Calculated properties

Crystal & Space group & Theory & Remark & net spin moment [Bohr magnetons per atom] \\
\hline
VSc$_3$O$_4$Br$_4$ & #42 & rVV10 & - & 0.17 \\
CrRu2Ga & Fm-3m & DFT-HSE06 & doubtful & 0.45 \\